First-principles data

La6AsP2Se3 (C2/m), neutral As interstitial, 36-atom cell, from the pure elements by PBEsol → formation energy 1.85 eV
Sr2AgCu3Sb4 (P-4m2, no. 115), Vac_Sr× defect, supercell size: 40 atoms, reference: pure elements by PBEsol → formation energy 3.41 eV
cubic double perovskite Ba2LuBiO6, Vac_Ba× defect, supercell size: 30 atoms, reference: pure elements by LDA (remark: doubtful: it includes the strain energy of another functional's geometry) → formation energy 9.55 eV
Ti4MoAl3 (P4/mmm, no. 123), Al_Mo× defect, supercell size: 32 atoms, reference: pure elements by r2SCAN → formation energy 0.23 eV
BaPd2Ge (P63/mmc), neutral Ge vacancy, 32-atom cell, from the pure elements by r2SCAN+SOC (remark: doubtful: it includes the strain energy of another functional's geometry) → formation energy 2.33 eV
Hf2Mo2C3 (P-1), neutral C vacancy (next to 3 Hf and 3 Mo), 35-atom cell, from the pure elements by PBEsol → formation energy 1.84 eV
Pd3Au2In2 (R-3m, no. 166), Vac_Pd× defect (14-fold site), supercell size: 28 atoms, reference: pure elements by PBEsol → formation energy 1.21 eV
EuFe2P2 (I4/mmm, no. 139), Vac_Fe× defect, supercell size: 25 atoms, reference: pure elements by r2SCAN (remark: doubtful: it includes the strain energy of another functional's geometry) → formation energy 0.82 eV
ScHfMo4 (F-43m, no. 216), Hf_Sc× defect, supercell size: 24 atoms, reference: pure elements by r2SCAN → formation energy -0.56 eV
Rb2Ni3S4 (Fmmm), neutral S vacancy, 36-atom cell, from the pure elements by HSE06 → formation energy 2.93 eV
In2Al2N3Sb (Pm), neutral In vacancy (site 2 of 4), 32-atom cell, from the pure elements by r2SCAN+SOC (remark: doubtful: it includes the strain energy of another functional's geometry) → formation energy 1.10 eV
Ti4TaNb3C8 (C2/m, no. 12), Vac_Ti× defect (site 1 of 2), supercell size: 48 atoms, reference: pure elements by MACE-MPA-0 (machine-learned potential) → formation energy 6.45 eV
Ga5AlAsSb5 (P3m1, no. 156), Vac_Sb× defect (site 4 of 5), supercell size: 36 atoms, reference: pure elements by vdW-DF3-opt1 (remark: doubtful) → formation energy 2.76 eV
Co4NiVS8 (R3m, no. 160), Ni_S× defect (next to 4 Co), supercell size: 28 atoms, reference: pure elements by r2SCAN (remark: doubtful) → formation energy 3.11 eV
GaB4P5 (R3m, no. 160), H_i× defect, supercell size: 30 atoms, reference: pure elements by r2SCAN-L (remark: doubtful: it includes the strain energy of another functional's geometry) → formation energy 1.86 eV
Sb4Se3 (R-3m, no. 166), Vac_Sb× defect (3-fold site), 28-atom simulation cell, Sb-rich chemical potentials by rev-vdW-DF2 → formation energy 1.65 eV
Zr2PtPd5 (Pbam, no. 55), Vac_Zr× defect, supercell size: 32 atoms, reference: pure elements by PBEsol → formation energy 3.69 eV
SrCd2Ge2 (I4/mmm), neutral Cd-on-Ge antisite, 25-atom cell, from the pure elements by r2SCAN → formation energy -0.21 eV
HfZrSe3Te (C2/m), neutral Se vacancy (next to 2 Hf and 1 Zr), 36-atom cell, from the pure elements by MACE-MPA-0+D3(BJ) (machine-learned potential) → formation energy 2.72 eV
Ni5Si3 (P6_3/mcm, no. 193), Vac_Si× defect, 32-atom simulation cell, Ni-rich chemical potentials by PBEsol → formation energy 0.43 eV
Ti8C5O3 (R-3m, no. 166), Vac_O× defect, supercell size: 32 atoms, reference: pure elements by HSE06 (remark: doubtful: it includes the strain energy of another functional's geometry) → formation energy 4.51 eV
ZrNbGa (P4/nmm, no. 129), Vac_Nb× defect, supercell size: 24 atoms, reference: pure elements by LDA (remark: doubtful: it includes the strain energy of another functional's geometry) → formation energy 2.80 eV
Ta2NbN3 (P63/mmc), neutral Ta vacancy, 48-atom cell, from the pure elements by PET-OMat-S (machine-learned potential) → formation energy 1.91 eV
LiOH (P4/nmm), neutral O vacancy, 24-atom cell, from the pure elements by r2SCAN+D3(BJ) → formation energy 4.40 eV
Zn2SSe (Cm), neutral Se-on-S antisite (site 2 of 4), 32-atom cell, from the pure elements by HSE06 → formation energy 0.18 eV
Mg3Zr (P4/mmm, no. 123), Vac_Zr× defect, 48-atom simulation cell, Zr-rich chemical potentials by SOGGA → formation energy 2.09 eV
tetragonal BiOBr (P4/nmm), neutral Bi vacancy, 24-atom cell, from the pure elements by r2SCAN+D3(BJ) → formation energy 7.22 eV
ScHf3Zn8 (P3m1, no. 156), Vac_Zn× defect (site 4 of 4), supercell size: 36 atoms, reference: pure elements by PBEsol → formation energy 1.94 eV
Ca2ZnSn (P4/mmm, no. 123), Vac_Sn× defect, supercell size: 32 atoms, reference: pure elements by vdW-DF2 (remark: doubtful: it includes the strain energy of another functional's geometry) → formation energy 1.22 eV
V6AuSi (Pm-3), neutral V-on-Si antisite, 32-atom cell, from the pure elements by PBEsol → formation energy 1.34 eV
Pt7PdGe2Si6 (Pm, no. 6), Vac_Pt× defect (site 2 of 7), supercell size: 32 atoms, reference: pure elements by SevenNet-l3i5 (machine-learned potential) → formation energy 1.85 eV
ZnTe (P-3m1, no. 164), H_i× defect, 36-atom simulation cell, Zn-rich chemical potentials by r2SCAN+D4 (remark: doubtful) → formation energy 1.88 eV